Simulation summary

Calculations on the aqueous cleavage of the In-As bond of In(OH)2(H2O)-AsH2 (a cluster model of InAs) by water (no further explicit waters, etchant at 1 mol/L, hydrolysis) with ωB97M-V/SMD//B3LYP-D4 (remark: this method missed its lab check; the metal has fewer neighbors than in many solids, so may react far more easily than its film; the metal may hold too few waters; ωB97M-V's barriers on metals are below measured ones) yield a Gibbs energy barrier at 25 °C (largest rise from the reactants or any minimum reached first) of 116.8 kJ/mol and a log10 of the Eyring rate per bond in s⁻¹ (25 °C, in pure water) of -7.7.

Calculations on Au on Y's site in YAG (Y3Al5O12) (Ia-3d) with HSE06 yield a lowest stable charge of -2 e.

Calculations on tetragonal AlTi (P4/mmm) (L10, [001] uniaxial tension superposed on 2 GPa hydrostatic tension, other stresses relaxed, stress and strain zeroed at the hydrostatic state) with r2SCAN (remark: past the first instability in r2SCAN) yield a lowest phonon frequency (over a small supercell's wavevectors without the translations, negative if imaginary, at 5% tensile strain) of -1.85 THz, a lowest phonon frequency (over a small supercell's wavevectors without the translations, negative if imaginary, at 7.5% tensile strain) of -2.62 THz, a lowest phonon frequency (over a small supercell's wavevectors without the translations, negative if imaginary, at 12.5% tensile strain) of -0.96 THz, a lowest phonon frequency (over a small supercell's wavevectors without the translations, negative if imaginary, at 20% tensile strain) of 2.25 THz and a lowest phonon frequency (over a small supercell's wavevectors without the translations, negative if imaginary, at 30% tensile strain) of -0.99 THz.

Calculations on an O atom (bonded to 3 In and 1 Zn; 3.03 Å from the defect) at an O vacancy holding one H (charge +1; as H on metal; the missing O was bonded to 3 In and 1 Zn; nearest metals In at 2.3 Å, In at 2.4 Å, In at 2.4 Å, Zn at 2.7 Å and In at 2.9 Å) in amorphous ternary oxide containing indium and zinc in a mole ratio of 2 to 1 with r2SCAN (remark: such values missed their lab check; a learned potential made the glass; the structure isn't a minimum in HSE06; includes a lasting rearrangement of the glass) yield a quadrupole coupling C_Q of ¹⁷O of 1.59 MHz and a field-gradient asymmetry η of 0.49.

Calculations on Sn on In's site with added F near the interface of amorphous HfO2 on amorphous In2O3 (3.0 Å into the amorphous In2O3 from interface 1) with HSE06 (remark: one site in one model; includes a wider rearrangement of the stack; not checked against measurements) yield a binding energy (positive if bound) relative to interstitial F 5.8 Å into the amorphous In2O3 (Fermi level at the VBM of amorphous In2O3) of -0.06 eV and a binding energy (positive if bound) relative to interstitial F 5.8 Å into the amorphous In2O3 (Fermi level at mid-gap of amorphous In2O3) of -0.06 eV.

Calculations on TiO(CH₃CH(CH₃)O)(a) → TiO(a) + CH₃CH(CH₃)O(a) on mixed N/Ti-terminated TiN (100) with RPBE//rev-vdW-DF2 yield an activation barrier from the adsorbed reactant of 1.83 eV.

Calculations on a Cl atom (in AlCl2; bonded to Al; one of 2 alike) of reacted AlMeCl2 (split into AlCl2 (on Co) and CH3 (on Si)) on bare CoSi2(111), ending in a Si-Co-Si trilayer (coverage 0.91 per nm²) with PBEsol ΔSCF on r2SCAN+rVV10 geometries (remark: its lab check passed, but had no case like this; other products may be lower) yield a core-level Cl 2p3/2 binding energy (from the Fermi level, calibrated to one measured line) of 198.35 eV.

Calculations on a N_Si-Niᵢ pair in diamond cubic Si (total magnetic moment 0 μB for q = +1 and 1 μB for q = 0, metastable configuration at q = 0) with DD-r2SCAN (remark: other motions may carry the capture; such barriers missed their lab check, and real ones can be far lower) yield a Marcus capture barrier (electron capture at charge +1) of 0.31 eV.

Calculations on a C atom (in CH5InN; bonded to 3 H and In) of the adsorbed product of the step O-InMe2* + NH3 → O-InMe(NH2)* + CH4 (earlier: InMe3 binds at O-H and loses Me as CH4) on α-cristobalite SiO2(101) with 4.9 single silanols per nm² (coverage 0.61 per nm²) with r2SCAN ΔSCF on r2SCAN+rVV10 geometries (remark: not checked against measurements; the product may have lower forms) yield a core-level C 1s binding-energy shift (relative to C bonded to 3 H and In in gaseous InMe3) of 0.75 eV, an initial-state part of the C 1s shift (relative to C bonded to 3 H and In in gaseous InMe3) of 1.32 eV and a final-state (screening) part of the C 1s shift (relative to C bonded to 3 H and In in gaseous InMe3) of -0.57 eV.

Calculations on CH₂NH(ads) → CHNH(ads) + H(ads) on Al/Cu-terminated η2-CuAl(001) in the b < c < a axis setting with r2SCAN+rVV10//rev-vdW-DF2 (remark: not checked against measurements) yield a reaction energy (each species adsorbed separately) of 0.47 eV.

Calculations on a B_Si-N_O pair in zircon-type HfSiO₄ (ground-state structure at each charge state q) with DD-r2SCAN (remark: the pair may not be bound; not checked against measurements) yield a transition level above valence band (-1/-2) of 4.47 eV, a pressure coefficient of the transition level's height above the valence band (-1/-2) of 12 meV/GPa and a pressure coefficient of the transition level's depth below the conduction band (-1/-2) of 12 meV/GPa.

With ωB97X-D3(BJ), we obtain for the gas-phase formation of B(NH₂)₃ and HCl from BCl(NH₂)₂ and NH₃ by protonolysis an activation entropy at 298 K and 1 bar (from separated reactants, singlet path) of -145.1 J/(mol K) and a zero-point contribution to the activation enthalpy (from separated reactants, singlet path) of 11.0 kJ/mol.

Calculations on gaseous TiCpF (name: (cyclopentadienyl)fluorotitanium) with G0W0@ωB97X-D3(BJ)//ωB97X-D3(BJ) (remark: not checked against measurements) yield a binding energy of occupied level 7 (counted from the highest, with levels of like energy grouped) of 14.2 eV, a binding energy of occupied level 8 (counted from the highest, with levels of like energy grouped) of 18.0 eV, a binding energy of occupied level 9 (counted from the highest, with levels of like energy grouped) of 18.4 eV, a binding energy of occupied level 10 (counted from the highest, with levels of like energy grouped) of 22.9 eV, a binding energy of occupied level 11 (counted from the highest, with levels of like energy grouped) of 27.4 eV and a binding energy of occupied level 12 (counted from the highest, with levels of like energy grouped) of 34.0 eV.

With r2SCAN + T-matrix and Boltzmann transport, we obtain for Na_In in bixbyite In₂O₃ (Ia-3) (C2 site of the In sublattice, net charge -2, 1x10^20 defects per cm^3, ignoring scattering by free electrons and holes) (remark: this method missed its lab check on dopants that give free carriers; the defect's scattering is probably a little low; the change in the bonds probably reaches beyond the atoms calculated) a mean phonon-defect scattering rate (0.5 THz) of 0.026 ns⁻¹, a mean phonon-defect scattering rate (1 THz) of 0.38 ns⁻¹, a mean phonon-defect scattering rate (1.5 THz) of 1.8 ns⁻¹, a mean phonon-defect scattering rate (2 THz) of 5.5 ns⁻¹, a mean phonon-defect scattering rate (3 THz) of 25 ns⁻¹ and a mean phonon-defect scattering rate (4 THz) of 60 ns⁻¹.

Calculations on a Mn_Ga-Sn_Ga pair in wurtzite GaN (total magnetic moment 3 μB for q = +2 and 4 μB for q = +1) with HSE06 (remark: the pair isn't bound at some charges) yield a transition level above valence band (+2/+1) of 0.44 eV and a transition level below conduction band (+2/+1) of 2.77 eV.

Calculations on a F_O-Li_Ga pair in monoclinic Ga₂O₃ (charge +2, spin 3/2, on the Ga site with 4 O at a mean 1.84 Å and the O site with 4 Ga at a mean 2.01 Å, about Cs symmetry, nucleus: O with 1 Li at 1.88 Å and 2 Ga at 2.02 Å, with the most spin) with DD-PBE0 on HSE06 geometries (remark: the ground state is unsure) yield an isotropic ¹⁷O hyperfine coupling a of -16.9 MHz, an axial ¹⁷O hyperfine coupling b (A∥ = a + 2b) of -44.8 MHz, a quadrupole coupling eQVzz/h of ¹⁷O of -15.0 MHz and a net spin on the atom (in its Voronoi cell) of 0.929 electrons.

Calculations on an O atom (bonded to 4 Zn at 1.94 to 2.03 Å) in amorphous Ga-Zn oxide (Ga:Zn = 1:2) (defect-free, quenched sample 5) with r2SCAN with semicore states (remark: such values missed their lab check; a learned potential made the glass) yield a quadrupole coupling C_Q of ¹⁷O of 1.32 MHz.

With rev-vdW-DF2, we obtain for a single Sn adatom on monolayer 1T-ZrS2 (remark: the same calculation in r2SCAN+rVV10 missed its lab check on metal adatoms) an adsorption energy from the free atom (negative if bound) of -2.770 eV.

With RPBE on rescaled r2SCAN geometries, we obtain for a suspended 0.95 nm diameter [001]-oriented nanowire of orthorhombic TiSi₂ (Cmcm) (18 atoms per unit cell, composition Ti₆Si₁₂) (remark: its moments gain little, and may vanish with more k-points) a largest atomic magnetic moment of 0.00 μB.

With TASK, we obtain for interstitial O near the interface of amorphous HfO2 on monolayer MoS2 (0.0 Å into the monolayer MoS2 from interface 2, bonded to 1 Hf + 1 S at charge 0, bonded to 1 Hf + 1 S at charge -2) (remark: one site in one model; shallow levels aren't counted; includes a wider rearrangement of the stack) a stable charge across the gap of monolayer MoS2 of 0.00 e.

With HSE06 on r2SCAN+rVV10 geometries, we obtain for Cr-doped rocksalt GaN with 16.7% of the cation sites substituted (cell and ions relaxed to zero stress, single Ga₄₀Cr₈N₄₈ SQS cell) (remark: not checked against measurements; an electronic state is unsure) a highest filled level relative to the wurtzite phase's (aligned at the anions) of -1.50 eV and a lowest empty level relative to the wurtzite phase's (aligned at the anions) of -0.49 eV.

With detailed balance with unit sticking on rev-vdW-DF2, we obtain for SiCl3N(CH3)2 adsorbed on Si/Ti-terminated Ti5Si3(0001) (remark: this method missed its lab check on binding energies; the program warned about an electronic state; some starts fell apart, so it may be short-lived) a log10 of the desorption rate constant in s⁻¹ (200 °C) of 7.7, a log10 of the desorption rate constant in s⁻¹ (300 °C) of 9.6 and a log10 of the desorption rate constant in s⁻¹ (400 °C) of 10.9.

Calculations on the reaction Ru(CH2CHCHCH2)(PhEt)(g) + 4 HCHO(g) → Ru(s) + 6 C2H2(g) + 4 CO(g) + 6 H2(g) (PhEt: ethylbenzene) with ωB97M(2) with measured sublimation enthalpies (remark: the same calculation in ωB97M-V missed its lab check) yield a reaction enthalpy at 298 K of 12.97 eV.

With binary-encounter-Bethe (BEB) theory on G0W0 levels//ωB97X-D3(BJ), we obtain for gaseous GaH2(NEt2) (name: (diethylamido)dihydridogallium) (remark: not checked against measurements) a total electron-impact ionization cross section at 10 eV of 0.257 Å², a total electron-impact ionization cross section at 12 eV of 0.785 Å², a total electron-impact ionization cross section at 15 eV of 2.61 Å², a total electron-impact ionization cross section at 20 eV of 6.72 Å², a total electron-impact ionization cross section at 30 eV of 12.6 Å² and a total electron-impact ionization cross section at 50 eV of 17.3 Å².

With RPBE//r2SCAN+rVV10, we obtain for the etch step (*Si)Si(OH)3 + H2O(g) → *SiH + Si(OH)4(g) (H2O breaking the last Si-Si back bond; once the site has reacted with 2 H2O) on H-terminated Si₀.₅Ge₀.₅(100)-(2×1) with one H per dimer atom (starting coordination of the Si site: 3 O at 1.63, 1.64, 1.64 Å + 1 Si at 2.35 Å, scissile bond 2.35 Å, A_cell = 1.22 nm²) (remark: r2SCAN+rVV10 missed its lab check on barriers; may include the relief of strain in an etched pit; one random arrangement of the alloy) a reverse barrier (from an intermediate) of 2.44 eV.

With RPBE//r2SCAN+rVV10, we obtain for the removal of one surface atom as CF4(g) on diamond(111), with one H on each top C atom, after replacing 13.7 H per nm² by F (0.88 nm² supercell) (remark: not checked against measurements; an upper bound) a removal energy (at the easiest site found, with any ligands taken from the surface) of 5.62 eV.

With transition-state theory on PBEsol, we obtain for a single Sb adatom at a close-packed step of Ta(110) (remark: the same calculation in r2SCAN+rVV10 missed its lab check on barriers) a rate per path of hopping along the step's foot (25 °C) of 92 s⁻¹, a rate per path of hopping along the step's foot (100 °C) of 11000 s⁻¹, a rate per path of hopping along the step's foot (250 °C) of 2.7e+06 s⁻¹ and a rate per path of hopping along the step's foot (400 °C) of 5.8e+07 s⁻¹.

Calculations on the ligand transfer F* + HBr → Br* + HF, which hands Br to a top Sc atom (originally bonded to 5 F) on ScF3(100) at its fivefold site (1.62 nm² cell) with r2SCAN+rVV10 (remark: this method missed its lab check on barriers; a higher saddle may lie on the way; a lower path may exist; a more strongly bound state lies off this path; the saddle covers only a later part of the step; the saddle may be that of another motion) yield an overall barrier (largest rise from any state to a later one, desorption included) of 0.97 eV.

With r2SCAN, we obtain for an O atom (bonded to 2 In and 1 Ga; 4.00 Å from the defect) at interstitial H (charge -1; as a hydroxyl; nearest metals In at 2.5 Å, In at 2.5 Å, In at 2.6 Å, In at 2.8 Å and Ga at 3.0 Å) in amorphous ternary oxide containing indium and gallium in a mole ratio of 1 to 1 (remark: such values missed their lab check; a learned potential made the glass; metals trap two of the electrons, and in HSE06 such forms are almost never as stable as charge +1; includes a lasting rearrangement of the glass) a quadrupole coupling C_Q of ¹⁷O of 5.80 MHz and a field-gradient asymmetry η of 0.25.

Calculations on the dissociation of surface-bound SiI₃OCH(CH₂N(CH₃)₂)(CH₃) into surface-bound 1-dimethylamino-2-propoxide (dmap) and SiI₃ on Ni/Si-terminated NiSi(010) (axes b < a < c) (dmap: 1-dimethylamino-2-propoxide) with rev-vdW-DF2 (remark: this method missed its lab check; the path may rise further; it probably has a faster way to split; only an estimate, as no saddle converged) yield an energy of the transition state relative to the gas-phase reactant of -1.62 eV.

With r2SCAN+rVV10//rev-vdW-DF2, we obtain for the reaction MoI4* + SiI3* → MoI3* + SiI4* on Mo/Si-terminated tetragonal MoSi2(110) (remark: this method puts whole depositions too far uphill) a reaction energy (each species adsorbed separately) of 1.40 eV.

Calculations on the reaction Rh(C2H4)2(acac)* → Rh(C2H4)2* + acac* on Rh(211) precovered with 1.7 acac per nm² (1.78 nm² cell, acac: acetylacetonate) with harmonic transition-state theory on RPBE//rev-vdW-DF2 (remark: a lower path may have been missed; DFT didn't follow the whole path; may be too fast, as any rise to the separated fragments isn't counted; the reactant is unbound in this method, so this means little) yield a log10 of the forward rate constant in s⁻¹ (200 °C) of 11.3, a log10 of the forward rate constant in s⁻¹ (300 °C) of 11.8 and a log10 of the forward rate constant in s⁻¹ (400 °C) of 12.2.